O on a threefold site next to Sn and La in HfO2 at a relative chemical potential Δμ(O) of −2 eV by VASP (PBEsol, Makov-Payne) (remark: Fermi level 2 eV below the conduction edge) → defect formation energy (DFE) 1.62 eV